Simulation summary

Task: estimate the LAK on r2SCAN geometries result for an In atom (bonded to 5 O; 3.75 Å from the defect) at an O vacancy (charge +2; the missing O was bonded to 2 In and 2 Zn; nearest metals Zn at 2.1 Å, In at 2.3 Å, In at 2.5 Å, Zn at 3.0 Å and Zn at 3.1 Å) in amorphous In-Zn-O with In:Zn = 1:1 (remark: such values missed their lab check, which had only other elements; a learned potential made the glass).
Answer: ¹¹⁵In C_Q -99 MHz